DFT results

Task: estimate the r2SCAN ΔSCF on r2SCAN+rVV10 geometries result for an O atom (in Cl2HHfO2; bonded to O and Hf; accepting an H bond from O) of the adsorbed product of the step O-HfCl3* + H2O2 → O-HfCl2(OOH)* + HCl (earlier: HfCl4 binds at O-H and loses Cl as HCl) on low-cristobalite SiO$_2$ (101) facet terminated by single silanols at 4.9/nm² (coverage = 0.61/nm2) (remark: not checked against measurements; the product may have lower forms; less sure, as electrons probably drifted into a level that the hole pulls down).
Answer: O 1s CLS vs. gaseous H$_2$O$_2$ (O site bonded to H and O) -1.71 eV and final-state (screening) part of the O 1s shift (relative to O bonded to H and O in gaseous H2O2) -2.19 eV

Q: What does r2SCAN ΔSCF give for an O atom (of a hydroxyl; neighbours Zn at 2.07 Å (which has 4 O), In at 2.17 Å (6 O), In at 2.29 Å (6 O); H at 0.991 Å; 0.99 Å from the defect) at interstitial H (charge -1; as a hydroxyl; nearest metals In at 2.5 Å, In at 2.5 Å, In at 2.8 Å, Zn at 2.8 Å and In at 3.0 Å) in amorphous InGaZnO$_4$ quenched at 270 K/ps (remark: a learned potential made the glass; metals trap two of the electrons, and in HSE06 such forms are almost never as stable as charge +1; without the cell's charged background, about 0.2 eV higher per unit of positive charge)?
A: The oxygen 1s core-level binding energy minus its mean value in the film without defects is 1.22 eV.